DFT results

Within r2SCAN+rVV10 with independent particles and HSE06's gap, where absorption reaches 1 per μm, Nb<sub>3</sub>Se<sub>5</sub>Br<sub>7</sub> [P2<sub>1</sub>/m] (remark: by direct transitions alone, 0.58 eV above the indirect gap) is found to have a photon energy at which the absorption coefficient reaches 1 μm⁻¹ of 2.47 eV.
Within r²SCAN, WReP [Pnma] is found to have a magnetization M of 0.00 μB per atom.
Ta2BBr2 [P-3m1] was studied in r2SCAN+rVV10, where its formation energy equals -0.89 eV atom⁻¹.
RbRh<sub>2</sub>H<sub>7</sub> [Cmmm] was studied in r2SCAN+rVV10, where its magnetization M equals 0.00 μB per atom.
Within r²SCAN, SrPtAs [P-6m2] is found to have a width of the transparency window above the lowest plasmon of 0.00 eV, a hyperbolic bandwidth of 0.62 eV, a chroma of 20, a L* of 76, a CIE a* of 1 and a b* of 20.
WOs<sub>2</sub>Zn [Fm-3m] was studied in r²SCAN, where its formation energy equals 0.02 eV atom⁻¹.
Within r²SCAN, SrCdS<sub>2</sub> [Pnma] is found to have an atomic volume of 24.5 Å^3/atom.
ScRuGe [P-62m] was studied in PBEsol with the coupling to phonons, where its electronic specific heat coefficient γ equals 2.58 mJ/(mol K²).
Within r²SCAN, Pd<sub>4</sub>Cu<sub>3</sub>Zn [Im-3m] is found to have a minimum over directions of the r2SCAN phonon-limited resistivity ρ at 300 K of 2.79 μΩ cm, a ρ<sub>max</sub>/ρ<sub>min</sub> over crystal directions in r2SCAN of 1, an electrical resistivity due to phonon scattering at 77 K, calculated with Ziman's formula and the r2SCAN functional of 0.47 μΩ cm, a temperature coefficient of resistivity (TCR) due to electron-phonon scattering at 300 K, calculated with r2SCAN of 0.358 % per K, a r2SCAN Drude scattering time τ at 300 K of 61.9 fs and a Drude plasma frequency calculated with r2SCAN of 5.33 eV.
NaMgP [P4/nmm] was studied in r²SCAN, where its ε<sub>∞</sub> (r2SCAN) equals 5.92.
NaBa<sub>2</sub>H<sub>2</sub>I<sub>3</sub> [I4/mmm] was studied in r²SCAN, where its formation energy equals -1.43 eV atom⁻¹.
NaPbP [R3m] was studied in r²SCAN, where its calculated bandgap energy equals 0.77 eV.